Computed values

## BaAgScS$_3$ [Pnma, No. 62]
r2SCAN results
dE_g/dP: -17.4 meV/GPa
calculated volumetric deformation potential of the energy gap: 0.98 eV
calculated direct-gap volume deformation potential a$_V$: 0.98 eV
incompressibility K: 56.5 GPa

## NaTl$_3$VCl$_6$ [R-3m, No. 166]
r²SCAN+U+rVV10 results
Bader volume averaged over Na sites: 8.8 Å³
Bader volume averaged over Tl sites: 34.0 Å³
Bader volume averaged over V sites: 11.3 Å³
Bader volume averaged over Cl sites: 31.8 Å³